- Zn2VO(PO4)2 (space group I4cm, no. 108): r²SCAN+U bulk/shear modulus ratio 2.92, longitudinal sound velocity 5.69 km s⁻¹, transverse sound velocity 2.76 km s⁻¹, average sound velocity 3.10 km s⁻¹, Debye characteristic temperature 394 K, minimum lattice thermal conductivity κ_min 1.1 W/m·K
- Sr2LaNbO6 (space group C2/m, no. 12): r2SCAN atomic volume 15.2 Å³ per atom
- NaBiCd2O4 (space group I-4m2): r2SCAN 6s orbital population per Bi atom (occupied states) 1.8, occupied Bi 6s band center relative to the valence band maximum -9.61 eV, 6p orbital population per Bi atom (occupied states) 1.4, occupied Bi 6p band center relative to the valence band maximum -4.86 eV, 4d orbital population per Cd atom (occupied states) 9.9, occupied Cd 4d band center relative to the valence band maximum -8.18 eV
- Nb2IrGa3 (space group P63/mmc, no. 194): r2SCAN mean atoms-in-molecules (AIM) charge on Nb 0.85 e, mean atoms-in-molecules (AIM) charge on Ir -1.67 e, mean atoms-in-molecules (AIM) charge on Ga -0.01 e
- AgIrF6 (space group R-3, no. 148): r2SCAN slope of E_g versus pressure -27.5 meV/GPa, theoretical derivative of the band gap with respect to ln V 0.54 eV, theoretical dE_g^dir/d ln V 0.39 eV, volume scaling exponent of the magnetic moment 0.38, bulk modulus of elasticity 19.5 GPa
- La2AuInTe5 (space group Cmc21, no. 36): r²SCAN+rVV10 average Bader volume per La atom 23.6 Å³, average Bader volume per Au atom 26.1 Å³, average Bader volume per In atom 21.7 Å³, average Bader volume per Te atom 38.5 Å³
- CaAu8Zn4 (space group I4/mmm, no. 139): r2SCAN enthalpy of formation -0.36 eV per atom
- Ba7Bi3O2 (space group I4/mmm, no. 139): r²SCAN+rVV10 DOS at E_F 0.38 per eV per atom
- ScTc2Be9 (space group P63/mmc, no. 194): r2SCAN principal EFG component V_zz at the Sc site -1.54 ×10²¹ V/m², (V_xx − V_yy)/V_zz at the Sc site 0.00, absolute value of eQV_zz/h at the scandium nucleus 8.17 MHz, position of the highest-frequency peak in the scandium NQR spectrum 1.75 MHz, principal EFG component V_zz at the Tc site 3.34 ×10²¹ V/m², (V_xx − V_yy)/V_zz at the Tc site 0.00
- BaCeCl5 (space group C2/c): r²SCAN+U average Bader volume per Ba atom 26.9 Å³, average Bader volume per Ce atom 19.2 Å³, average Bader volume per Cl atom 29.1 Å³
- Sc4Ga3Sn (space group Imm2, no. 44): r2SCAN bulk modulus B 81 GPa
- Ca3Al2TiO8 (space group P21, no. 4): r²SCAN shifted to the HSE06 gap refractive index at 15° from [001] at a wavelength of 589 nm 1.91, n_b(589 nm) 1.94, index of refraction at 14° to the a-axis for a wavelength of 589 nm 1.95
- Cs2AuTaS4 (space group Fddd, no. 70): r²SCAN+rVV10 5p orbital population per Cs atom (occupied states) 6.0, occupied Cs 5p band center relative to the valence band maximum -7.93 eV, 5d orbital population per Au atom (occupied states) 9.5, occupied Au 5d band center relative to the valence band maximum -3.37 eV, 5d orbital population per Ta atom (occupied states) 3.8, 3p orbital population per S atom (occupied states) 4.7
- Sc4Ni3Cu2 (space group C2/m, no. 12): r2SCAN L* (CIELAB colour) 76, color coordinate a* 0.00, yellowness (b*) 3, C*_ab 3
- SrLaZnRuO6 (space group Pc): r2SCAN principal EFG component V_zz at the Ru site -0.49 ×10²¹ V/m², (V_xx − V_yy)/V_zz at the Ru site 0.40, absolute value of eQV_zz/h at the ruthenium nucleus 5.41 MHz, position of the highest-frequency peak in the ruthenium NQR spectrum 1.57 MHz
- Sc3Ru3GeAs2 (space group P-62m, no. 189): r2SCAN principal EFG component V_zz at the As site -7.87 ×10²¹ V/m², (V_xx − V_yy)/V_zz at the As site 0.00, absolute value of eQV_zz/h at the arsenic nucleus 59.2 MHz, position of the highest-frequency peak in the arsenic NQR spectrum 29.6 MHz